Relaxed structures from a DFT study of Pt on Ge's site at the 30° Shockley partial in Ge (Fd-3m)

They can include metastable forms and reference structures, such as a clean host or a free molecule. Learned potentials proposed many of the starting structures, and made any amorphous part.

The defect in the dipole's cell (Ge575Pt, charge -2), relaxed in r2SCAN:
576
Lattice="21.4749 -19.7064 0.976 20.3655 19.7064 -0.8394 0 0 16.0607" pbc="T T T"
Ge 12.507 6.936 -0.278
Ge 12.514 9.419 -0.322
Ge 28.771 10.245 -0.293
Ge 17.224 6.142 -0.157
Ge 26.491 6.963 -0.198
Ge 26.469 9.411 -0.204
Ge 14.854 10.233 -0.206
Ge 14.88 12.703 -0.183
Ge 17.279 3.684 -0.088
Ge 24.244 3.682 -0.08
Ge 24.186 6.137 -0.137
Ge 19.546 6.957 -0.131
Ge 19.525 9.416 -0.147
Ge 21.845 10.235 -0.147
Ge 21.852 12.694 -0.117
Ge 17.219 13.517 -0.121
Ge 24.168 13.515 -0.148
Ge 24.206 15.972 -0.08
Ge 21.941 2.859 -0.048
Ge 17.28 15.979 -0.047
Ge 19.62 16.808 -0.024
Ge 19.747 -0.418 0.094
Ge 26.668 -0.41 0.111
Ge 15.199 0.401 0.077
Ge 22.044 0.403 0.072
Ge 19.893 -2.874 0.199
Ge 12.935 -0.432 0.156
Ge 12.972 -2.904 0.287
Ge 26.889 -2.861 0.28
Ge 29.34 -6.944 0.446
Ge 10.748 -6.307 0.454
Ge 10.743 -3.9 0.456
Ge 31.701 -3.659 0.521
Ge 8.411 -7.029 0.577
Ge 31.686 -6.129 0.584
Ge 6.143 -2.895 0.698
Ge 34.046 -2.859 0.903
Ge 6.204 -0.409 0.874
Ge 3.948 0.43 0.969
Ge 41.286 -0.424 1.1
Ge 38.997 0.411 1.153
Ge 4.231 2.889 1.198
Ge 34.23 -0.397 1.317
Ge 6.6 3.69 1.281
Ge 6.647 6.157 1.372
Ge 34.541 3.747 1.467
Ge 34.572 6.187 1.518
Ge 8.996 6.942 1.589
Ge 29.953 6.982 1.641
Ge 32.234 2.971 1.673
Ge 29.941 9.426 1.677
Ge 11.357 10.249 1.67
Ge 9.6 -0.655 1.792
Ge 11.434 2.808 1.758
Ge 13.755 3.667 1.839
Ge 27.712 3.669 1.817
Ge 13.712 6.133 1.757
Ge 27.66 6.13 1.789
Ge 16.041 6.955 1.835
Ge 16.029 9.419 1.814
Ge 25.312 10.23 1.812
Ge 25.313 12.679 1.84
Ge 18.456 2.859 1.945
Ge 25.408 2.865 1.935
Ge 20.768 3.679 1.947
Ge 20.711 6.135 1.886
Ge 23.024 6.955 1.87
Ge 23 9.41 1.857
Ge 18.358 10.236 1.858
Ge 18.375 12.698 1.888
Ge 20.701 13.519 1.901
Ge 30.021 -0.409 1.965
Ge 20.754 15.978 1.974
Ge 23.076 16.811 1.951
Ge 16.286 -0.424 2.139
Ge 23.209 -0.419 2.096
Ge 11.749 0.381 2.136
Ge 18.584 0.404 2.099
Ge 25.488 0.411 2.074
Ge 18.752 -16.822 2.175
Ge 21.076 -15.989 2.162
Ge 21.133 -13.529 2.241
Ge 21.071 -3.693 2.22
Ge 16.423 -2.881 2.229
Ge 23.382 -2.873 2.227
Ge 16.513 -12.699 2.293
Ge 23.46 -12.708 2.262
Ge 16.521 -10.248 2.324
Ge 23.481 -10.246 2.298
Ge 18.832 -9.426 2.289
Ge 18.814 -6.971 2.281
Ge 25.804 -6.964 2.334
Ge 14.172 -6.173 2.343
Ge 21.126 -6.15 2.274
Ge 14.13 -3.718 2.292
Ge 28.091 -3.672 2.336
Ge 32.188 0.613 2.32
Ge 11.892 -9.475 2.443
Ge 25.811 -9.428 2.351
Ge 28.133 -6.139 2.422
Ge 9.584 -3.013 2.43
Ge 30.42 -2.819 2.421
Ge 30.495 -10.278 2.525
Ge 11.881 -7.033 2.472
Ge 32.855 -6.981 2.611
Ge 7.256 -6.219 2.603
Ge 7.278 -3.78 2.65
Ge 35.198 -6.172 2.796
Ge 7.58 0.375 2.798
Ge 35.252 -3.703 2.88
Ge 37.615 -2.901 2.952
Ge 2.832 -0.422 2.969
Ge 0.547 0.417 3.025
Ge 37.88 -0.438 3.156
Ge 35.616 0.392 3.234
Ge 7.8 2.824 3.271
Ge 35.685 2.877 3.422
Ge 33.421 6.999 3.548
Ge 10.176 6.08 3.634
Ge 10.171 3.583 3.691
Ge 31.087 3.866 3.654
Ge 31.083 6.275 3.668
Ge 12.514 6.929 3.743
Ge 12.519 9.41 3.704
Ge 28.788 10.23 3.715
Ge 28.854 2.875 3.84
Ge 26.503 6.962 3.804
Ge 26.475 9.414 3.804
Ge 14.855 10.236 3.812
Ge 14.877 12.707 3.84
Ge 14.948 2.849 3.891
Ge 17.27 3.675 3.93
Ge 24.246 3.687 3.934
Ge 17.217 6.136 3.86
Ge 24.193 6.141 3.877
Ge 19.539 6.955 3.885
Ge 19.524 9.415 3.867
Ge 21.844 10.236 3.867
Ge 21.86 12.696 3.895
Ge 17.217 13.516 3.902
Ge 24.177 13.522 3.862
Ge 24.226 15.979 3.928
Ge 28.902 0.4 3.987
Ge 21.944 2.861 3.967
Ge 17.275 15.978 3.983
Ge 19.611 16.808 3.999
Ge 19.775 -0.416 4.108
Ge 26.629 -0.411 4.104
Ge 15.075 0.397 4.128
Ge 22.063 0.405 4.093
Ge 22.215 -16.816 4.161
Ge 17.623 -15.987 4.209
Ge 24.555 -15.985 4.19
Ge 17.596 -3.7 4.238
Ge 19.898 -2.873 4.216
Ge 12.767 -0.459 4.235
Ge 17.664 -13.529 4.281
Ge 24.618 -13.524 4.274
Ge 19.98 -12.705 4.258
Ge 26.958 -12.711 4.345
Ge 19.993 -10.246 4.294
Ge 15.363 -9.43 4.342
Ge 22.313 -9.426 4.302
Ge 15.346 -6.979 4.339
Ge 22.297 -6.967 4.292
Ge 17.651 -6.155 4.29
Ge 24.619 -6.151 4.326
Ge 24.565 -3.691 4.262
Ge 12.974 -2.908 4.309
Ge 26.881 -2.86 4.306
Ge 13.064 -10.276 4.42
Ge 26.988 -10.24 4.374
Ge 29.328 -9.426 4.503
Ge 29.337 -6.942 4.458
Ge 10.701 -6.179 4.477
Ge 10.685 -3.715 4.488
Ge 31.68 -3.596 4.503
Ge 8.407 -7.028 4.59
Ge 31.679 -6.092 4.562
Ge 6.187 -2.925 4.704
Ge 6.402 -0.458 4.819
Ge 34.077 -2.862 4.88
Ge 4.102 0.41 4.933
Ge 32.291 0.624 4.894
Ge 34.441 -0.422 5.225
Ge 41.231 -0.424 5.157
Ge 38.946 0.413 5.221
Ge 4.254 2.88 5.202
Ge 6.615 3.682 5.277
Ge 6.657 6.154 5.377
Ge 34.576 3.767 5.453
Ge 34.585 6.205 5.531
Ge 32.279 2.981 5.565
Ge 9.003 6.944 5.599
Ge 29.946 7.017 5.713
Ge 29.939 9.452 5.721
Ge 11.348 10.278 5.675
Ge 11.403 2.791 5.789
Ge 27.701 3.703 5.845
Ge 13.703 6.116 5.78
Ge 27.653 6.158 5.81
Ge 16.029 9.412 5.829
Ge 25.308 10.236 5.818
Ge 30.252 -0.361 5.928
Ge 13.738 3.646 5.862
Ge 20.712 6.138 5.898
Ge 16.034 6.946 5.852
Ge 23.024 6.958 5.882
Ge 22.999 9.412 5.87
Ge 18.359 10.23 5.873
Ge 18.382 12.692 5.901
Ge 25.305 12.681 5.856
Ge 20.708 13.517 5.913
Ge 18.46 2.861 5.958
Ge 25.408 2.869 5.95
Ge 20.768 3.682 5.96
Ge 20.766 15.977 5.983
Ge 23.09 16.81 5.959
Ge 16.32 -0.425 6.111
Ge 23.221 -0.415 6.124
Ge 18.606 0.407 6.093
Ge 25.511 0.413 6.107
Ge 18.749 -16.818 6.201
Ge 21.075 -15.984 6.185
Ge 21.072 -3.689 6.239
Ge 16.43 -2.881 6.239
Ge 21.132 -13.524 6.26
Ge 16.525 -12.689 6.303
Ge 23.458 -12.698 6.281
Ge 16.526 -10.239 6.34
Ge 23.484 -10.236 6.315
Ge 18.837 -9.42 6.307
Ge 18.815 -6.965 6.302
Ge 21.128 -6.146 6.294
Ge 14.138 -3.718 6.315
Ge 23.384 -2.869 6.25
Ge 11.573 0.354 6.259
Ge 11.895 -9.469 6.432
Ge 25.816 -9.418 6.37
Ge 11.888 -7.033 6.436
Ge 25.813 -6.95 6.351
Ge 14.18 -6.172 6.352
Ge 28.146 -6.121 6.436
Ge 28.109 -3.648 6.357
Ge 30.446 -2.793 6.436
Ge 30.495 -10.275 6.54
Ge 32.834 -6.939 6.619
Ge 7.249 -6.227 6.625
Ge 9.55 -3.002 6.58
Ge 7.256 -3.789 6.699
Ge 35.186 -6.16 6.815
Ge 35.225 -3.69 6.908
Ge 2.904 -0.421 6.925
Ge 7.392 0.413 6.925
Ge 37.588 -2.889 6.972
Ge 0.621 0.42 6.992
Ge 37.758 -0.417 7.213
Ge 9.528 -0.649 7.257
Ge 35.461 0.443 7.312
Ge 7.763 2.848 7.305
Ge 35.652 2.912 7.449
Ge 33.428 7.008 7.564
Ge 10.152 3.592 7.713
Ge 31.149 3.712 7.652
Ge 10.166 6.087 7.653
Ge 31.13 6.169 7.671
Ge 12.513 9.424 7.709
Ge 28.772 10.25 7.739
Ge 28.86 2.902 7.848
Ge 12.506 6.939 7.752
Ge 26.483 6.989 7.812
Ge 26.464 9.43 7.813
Ge 14.855 10.234 7.822
Ge 14.881 12.703 7.847
Ge 14.964 2.848 7.905
Ge 17.278 3.685 7.944
Ge 24.24 3.688 7.949
Ge 17.224 6.143 7.875
Ge 24.185 6.143 7.89
Ge 19.546 6.958 7.901
Ge 19.526 9.417 7.885
Ge 21.846 10.236 7.884
Ge 21.853 12.695 7.915
Ge 17.221 13.516 7.907
Ge 24.169 13.515 7.883
Ge 29.079 0.455 7.96
Ge 21.94 2.861 7.98
Ge 17.284 15.978 7.984
Ge 24.207 15.972 7.952
Ge 19.624 16.809 8.004
Ge 19.755 -0.415 8.131
Ge 26.771 -0.391 8.082
Ge 15.195 0.4 8.113
Ge 22.056 0.406 8.116
Ge 22.234 -16.814 8.17
Ge 17.61 -15.985 8.23
Ge 24.572 -15.985 8.195
Ge 19.9 -2.87 8.237
Ge 12.931 -0.433 8.189
Ge 17.66 -13.525 8.299
Ge 24.626 -13.523 8.282
Ge 19.979 -12.702 8.277
Ge 19.998 -10.242 8.31
Ge 22.318 -9.418 8.32
Ge 22.309 -6.957 8.309
Ge 17.645 -6.149 8.309
Ge 24.633 -6.136 8.344
Ge 17.596 -3.693 8.257
Ge 24.585 -3.674 8.28
Ge 12.971 -2.904 8.318
Ge 26.908 -2.846 8.333
Ge 26.967 -12.714 8.355
Ge 13.051 -10.251 8.437
Ge 26.991 -10.24 8.389
Ge 15.362 -9.43 8.36
Ge 15.339 -6.979 8.358
Ge 29.328 -9.419 8.518
Ge 29.334 -6.931 8.482
Ge 10.749 -6.305 8.484
Ge 10.742 -3.899 8.487
Ge 8.412 -7.026 8.607
Ge 31.668 -6.067 8.589
Ge 31.658 -3.563 8.555
Ge 6.144 -2.896 8.729
Ge 34.048 -2.836 8.912
Ge 6.202 -0.409 8.906
Ge 3.946 0.43 9.002
Ge 41.305 -0.424 9.124
Ge 39.025 0.415 9.178
Ge 4.231 2.89 9.23
Ge 34.29 -0.384 9.318
Ge 6.601 3.692 9.312
Ge 6.648 6.161 9.404
Ge 34.559 3.767 9.5
Ge 34.585 6.205 9.552
Ge 8.997 6.949 9.619
Ge 32.25 3.013 9.701
Ge 29.96 7.004 9.69
Ge 29.946 9.442 9.715
Ge 11.349 10.28 9.686
Ge 9.598 -0.656 9.824
Ge 11.433 2.809 9.789
Ge 27.687 3.762 9.834
Ge 13.711 6.135 9.786
Ge 27.65 6.196 9.8
Ge 16.028 9.423 9.845
Ge 25.314 10.228 9.843
Ge 13.754 3.669 9.869
Ge 20.713 6.136 9.917
Ge 16.04 6.958 9.866
Ge 23.026 6.956 9.901
Ge 23.002 9.41 9.887
Ge 18.358 10.238 9.889
Ge 18.373 12.7 9.92
Ge 25.313 12.677 9.871
Ge 20.7 13.52 9.932
Ge 18.459 2.861 9.975
Ge 25.419 2.874 9.952
Ge 20.771 3.68 9.978
Ge 20.753 15.979 10.006
Ge 23.076 16.809 9.984
Ge 23.285 -0.403 10.114
Ge 30.08 -0.321 10.083
Ge 18.586 0.406 10.131
Ge 25.597 0.42 10.097
Ge 18.762 -16.818 10.208
Ge 21.083 -15.984 10.193
Ge 16.288 -0.423 10.171
Ge 11.746 0.381 10.168
Ge 21.138 -13.524 10.273
Ge 16.525 -12.686 10.324
Ge 23.464 -12.701 10.294
Ge 23.488 -10.237 10.331
Ge 18.841 -9.415 10.321
Ge 18.825 -6.96 10.313
Ge 21.139 -6.137 10.309
Ge 14.132 -3.714 10.323
Ge 21.092 -3.68 10.255
Ge 16.425 -2.879 10.261
Ge 23.41 -2.857 10.273
Ge 32.279 0.655 10.275
Ge 16.53 -10.237 10.356
Ge 25.817 -9.415 10.385
Ge 25.817 -6.947 10.372
Ge 14.175 -6.168 10.375
Ge 28.115 -3.641 10.394
Ge 11.897 -9.464 10.477
Ge 11.884 -7.025 10.504
Ge 28.145 -6.114 10.465
Ge 9.583 -3.013 10.462
Ge 30.428 -2.754 10.506
Ge 30.494 -10.268 10.558
Ge 32.839 -6.937 10.633
Ge 7.256 -6.22 10.636
Ge 7.278 -3.781 10.682
Ge 35.194 -6.163 10.817
Ge 7.577 0.375 10.83
Ge 35.241 -3.699 10.906
Ge 37.61 -2.897 10.974
Ge 2.829 -0.424 11.003
Ge 0.544 0.417 11.061
Ge 37.909 -0.438 11.173
Ge 35.654 0.389 11.254
Ge 7.8 2.825 11.302
Ge 35.687 2.87 11.454
Ge 33.43 7.008 11.581
Ge 10.171 3.586 11.72
Ge 31.102 3.866 11.703
Ge 10.175 6.083 11.662
Ge 31.102 6.27 11.706
Ge 12.514 9.424 11.723
Ge 28.829 2.986 11.822
Ge 12.511 6.939 11.765
Ge 26.505 6.966 11.845
Ge 26.476 9.416 11.84
Ge 14.852 10.243 11.84
Ge 28.789 10.23 11.755
Ge 14.949 2.851 11.921
Ge 17.217 6.137 11.89
Ge 24.198 6.138 11.905
Ge 19.541 6.955 11.915
Ge 19.524 9.415 11.898
Ge 21.845 10.235 11.899
Ge 14.869 12.716 11.869
Ge 21.859 12.695 11.927
Ge 17.211 13.519 11.931
Ge 24.178 13.516 11.896
Ge 21.953 2.862 11.994
Ge 17.272 3.677 11.96
Ge 24.257 3.683 11.965
Ge 17.265 15.981 12.011
Ge 24.226 15.975 11.961
Ge 19.603 16.809 12.028
Ge 19.797 -0.413 12.126
Ge 22.094 0.407 12.105
Ge 29.018 0.587 12.125
Ge 22.216 -16.816 12.194
Ge 17.622 -15.986 12.239
Ge 24.556 -15.984 12.222
Ge 19.904 -2.869 12.245
Ge 26.761 -0.348 12.157
Ge 15.074 0.398 12.157
Ge 17.667 -13.528 12.313
Ge 24.62 -13.521 12.305
Ge 19.983 -12.7 12.29
Ge 20 -10.239 12.325
Ge 22.321 -9.413 12.335
Ge 22.315 -6.95 12.326
Ge 17.655 -6.15 12.32
Ge 17.602 -3.697 12.268
Ge 24.62 -3.655 12.306
Ge 12.973 -2.907 12.34
Ge 12.767 -0.459 12.265
Ge 26.959 -12.706 12.376
Ge 26.992 -10.234 12.406
Ge 15.368 -9.424 12.374
Ge 15.35 -6.975 12.37
Ge 24.641 -6.122 12.364
Ge 26.948 -2.807 12.381
Ge 13.071 -10.269 12.452
Ge 29.329 -9.412 12.537
Ge 29.349 -6.925 12.502
Ge 10.701 -6.179 12.51
Ge 10.685 -3.715 12.52
Ge 8.408 -7.028 12.625
Ge 31.682 -6.056 12.601
Ge 31.662 -3.549 12.617
Ge 6.186 -2.926 12.735
Ge 32.235 0.445 12.787
Ge 34.082 -2.858 12.908
Ge 6.399 -0.458 12.852
Ge 4.097 0.409 12.966
Ge 34.444 -0.419 13.215
Ge 41.22 -0.424 13.194
Ge 4.252 2.879 13.233
Ge 38.931 0.41 13.26
Ge 6.614 3.682 13.307
Ge 6.657 6.153 13.407
Ge 34.526 3.723 13.474
Ge 32.252 2.82 13.574
Ge 34.571 6.169 13.559
Ge 9.002 6.943 13.629
Ge 11.35 10.273 13.702
Ge 11.403 2.792 13.818
Ge 13.701 6.122 13.805
Ge 29.952 6.999 13.75
Ge 29.943 9.437 13.756
Ge 13.737 3.65 13.889
Ge 27.711 3.701 13.891
Ge 20.715 6.136 13.928
Ge 27.655 6.15 13.855
Ge 16.033 6.949 13.881
Ge 23.028 6.954 13.913
Ge 16.026 9.416 13.857
Ge 23 9.408 13.901
Ge 18.357 10.232 13.903
Ge 25.312 10.225 13.859
Ge 18.378 12.694 13.931
Ge 25.307 12.673 13.892
Ge 20.705 13.517 13.943
Pt 30.274 -0.306 13.961
Ge 18.464 2.861 13.986
Ge 25.416 2.865 13.983
Ge 20.775 3.68 13.989
Ge 20.761 15.977 14.012
Ge 23.086 16.81 13.99
Ge 16.325 -0.424 14.135
Ge 23.23 -0.412 14.144
Ge 18.614 0.406 14.111
Ge 25.521 0.407 14.13
Ge 18.744 -16.82 14.232
Ge 21.071 -15.984 14.216
Ge 21.133 -13.523 14.291
Ge 16.511 -12.706 14.334
Ge 23.46 -12.694 14.311
Ge 23.492 -10.229 14.345
Ge 18.832 -9.426 14.338
Ge 18.814 -6.97 14.331
Ge 21.127 -6.147 14.323
Ge 14.138 -3.719 14.344
Ge 21.076 -3.689 14.266
Ge 16.43 -2.881 14.266
Ge 23.387 -2.867 14.277
Ge 11.574 0.355 14.289
Ge 16.521 -10.252 14.37
Ge 25.824 -9.402 14.4
Ge 25.841 -6.928 14.385
Ge 14.179 -6.173 14.382
Ge 28.242 -3.57 14.416
Ge 11.895 -9.473 14.464
Ge 11.888 -7.036 14.468
Ge 28.173 -6.065 14.475
Ge 30.496 -10.276 14.569
Ge 32.834 -6.95 14.646
Ge 9.55 -3.002 14.61
Ge 30.592 -2.595 14.6
Ge 7.248 -6.227 14.657
Ge 7.256 -3.789 14.73
Ge 35.18 -6.158 14.85
Ge 35.22 -3.688 14.938
Ge 37.58 -2.89 15.004
Ge 2.896 -0.422 14.959
Ge 0.609 0.417 15.029
Ge 7.393 0.413 14.954
Ge 9.529 -0.649 15.286
Ge 37.718 -0.418 15.251
Ge 35.405 0.432 15.342
Ge 7.763 2.847 15.335
Ge 35.632 2.899 15.47
Ge 33.411 6.979 15.588
Ge 10.153 3.591 15.742
Ge 31.127 3.615 15.656
Ge 10.166 6.085 15.682
Ge 31.124 6.096 15.696
Ge 28.964 0.287 15.871
Ge 28.847 2.773 15.872
Ge 14.964 2.85 15.932
Ge 22.229 -16.816 16.2
Ge 24.568 -15.987 16.225
Ge 17.593 -15.994 16.258
Ge 17.652 -13.535 16.329
Ge 24.624 -13.525 16.311
Ge 19.971 -12.709 16.306
Ge 19.992 -10.251 16.34
Ge 22.312 -9.427 16.349
Ge 22.301 -6.969 16.337
Ge 17.639 -6.156 16.336
Ge 17.59 -3.698 16.284
Ge 24.575 -3.694 16.304
Ge 26.964 -12.718 16.384
Ge 26.991 -10.246 16.417
Ge 15.353 -9.444 16.388
Ge 15.333 -6.99 16.387
Ge 24.621 -6.15 16.369
Ge 13.043 -10.274 16.465
Ge 29.326 -9.427 16.547
